Computed values

| Crystal | Case | Theory | Remark | C 1s XPS binding energy referred to the vacuum level of the surface before adsorption and calibrated to a single measured peak [eV] |
|---|---|---|---|---|
| dehydrated amorphous SiO2 with strained, exposed Si sites and 1.4 free OH/nm² | C atom (bonded to 3 H and Si; C-Si 1.84 Å) of intact adsorbed SiMe2(NMe2)2, θ = 0.69 nm⁻² | PBEsol ΔSCF on r2SCAN+rVV10 geometries | its lab check passed, but had no case like this; one small patch, and a learned potential made the glass; the surface is metastable, as it has a lower form | 290.23 |